We ran PBEsol with spin–orbit coupling on purple plague (AuAl2) (space group Fm-3m) and found that its superconducting temperature at other mu star (0.10) is 0.17 K and its superconducting temperature at other mu star (0.16) is 0.00 K. When Cu3Ag (space group P4/mmm) is calculated with DFT (r2SCAN), the superconducting temperature at other mu star (0.10) is 0.00 K and the superconducting temperature at other mu star (0.16) is 0.00 K. We ran DFT (r2SCAN) on Ti4VRh3 (space group I4/mmm) and found that its superconducting temperature at other mu star (0.10) is 0.00 K and its superconducting temperature at other mu star (0.16) is 0.00 K. We ran DFT (r2SCAN) on Cr3Si-type Mo3Sn and found that its superconducting temperature at other mu star (0.10) is 2.3 K and its superconducting temperature at other mu star (0.16) is 0.60 K. We ran PBEsol with spin–orbit coupling on Y5SbP4 (space group R-3m) and found that its superconducting temperature at other mu star (0.10) is 0.00 K and its superconducting temperature at other mu star (0.16) is 0.00 K. When Sc4Ni3Rh (space group Pmmm) is calculated with DFT (r2SCAN), the superconducting temperature at other mu star (0.10) is 0.00 K and the superconducting temperature at other mu star (0.16) is 0.00 K. When fcc platinum is calculated with PBEsol with spin–orbit coupling, the superconducting temperature at other mu star (0.10) is 1.0 K and the superconducting temperature at other mu star (0.16) is 0.23 K. We ran PBEsol with spin–orbit coupling on SrPtSi (space group P213) and found that its superconducting temperature at other mu star (0.10) is 0.00 K and its superconducting temperature at other mu star (0.16) is 0.00 K. We ran DFT (r2SCAN) on ZrTi2Ni9 (space group R-3m) and found that its superconducting temperature at other mu star (0.10) is 0.00 K and its superconducting temperature at other mu star (0.16) is 0.00 K. When Zr2ZnN (space group Cmcm) is calculated with DFT (r2SCAN), the superconducting temperature at other mu star (0.10) is 4.8 K and the superconducting temperature at other mu star (0.16) is 2.2 K. We ran PBEsol with spin–orbit coupling on BaPt3Cu2 (space group P6/mmm) and found that its superconducting temperature at other mu star (0.10) is 0.00 K and its superconducting temperature at other mu star (0.16) is 0.00 K. When Ta4Nb4Ru (space group I4/mmm) is calculated with DFT (r2SCAN), the superconducting temperature at other mu star (0.10) is 7.2 K and the superconducting temperature at other mu star (0.16) is 4.1 K. When TiTaN (space group P3m1) is calculated with DFT (r2SCAN), the superconducting temperature at other mu star (0.10) is 0.00 K and the superconducting temperature at other mu star (0.16) is 0.00 K. We ran DFT (r2SCAN) on SrRu2B2 (space group I4/mmm) and found that its superconducting temperature at other mu star (0.10) is 0.50 K and its superconducting temperature at other mu star (0.16) is 0.00 K. When LaTe3 (space group Cmcm) is calculated with PBEsol with spin–orbit coupling, the superconducting temperature at other mu star (0.10) is 1.2 K and the superconducting temperature at other mu star (0.16) is 0.35 K. When AgTi3S6 (space group P-31c) is calculated with DFT (r2SCAN), the superconducting temperature at other mu star (0.10) is 0.17 K and the superconducting temperature at other mu star (0.16) is 0.00 K.